First-principles data

At the HSE06 level, TlZn4AsSe4 in Imm2 shows a calculated energy gap of 1.06 eV.

At the r2SCAN+rVV10 level, PtSeCl in C2/m shows a cell volume per atom of 23.6 A^3/atom.

At the r2SCAN level, NaMgAlF₆ in P-31c shows a crystal density of 2.95 g/cm3, a formation energy with respect to competing phases of 8 meV per atom and a cohesive energy E_c of 4.98 eV/atom.

According to PBEsol, Cs₂CuF₄ in I4/mmm has a W (frontier d band) of 1.81 eV, a maximum hopping amplitude t_max of the frontier d bands of 0.315 eV, an effective lattice dimensionality set by the strong intersite hopping amplitudes of 2 and a variation in orbital energy among the frontier d orbitals of 1.06 eV.

According to r2SCAN, Hf₂Ta₃C₃N₂ in I4/mmm has a G of 199 GPa.

At the PBEsol level, Cu₂MgO₄ in Fd-3m shows a max. atomic moment of 0.88 Bohr magnetons, a μ_0M of 0.00 T and a FM stabilisation energy against the most favourable competing order of -25 meV per magnetic atom.

According to r2SCAN, Pd₆In₂B in I4/mmm has a crystal density of 10.58 g/cm3, a formation energy with respect to competing phases of 70 meV per atom, a cohesive energy E_c of 4.41 eV/atom and an electronic density of states at the Fermi level N(E_F) of 0.36 per eV per atom.

According to r2SCAN, CsNaCo₄As₄ in I4mm has a max. atomic moment of 0.57 Bohr magnetons, a μ_0M of 0.00 T, an absolute spin polarisation at the Fermi level of 0.0 % and a FM stabilisation energy against the most favourable competing order of -4 meV per magnetic atom.

According to r2SCAN+D4, (C₂N₂SCl₂)(Cl₂) in P-1 has a net magnetic moment μ of 0.00 μ_B/atom.

According to r2SCAN+rVV10, CsYb2I4Cl in I4/mcm has a formation energy from the elements of -1.88 eV/atom.

According to r2SCAN+D4, Hg₂AlCl₄ in P-1 has a formation energy from the elements of -1.27 eV/atom.

According to r2SCAN, CeZnPO in R-3m has a crystal density of 5.84 g/cm3, a formation energy with respect to competing phases of -73 meV per atom and a cohesive energy E_c of 4.96 eV/atom.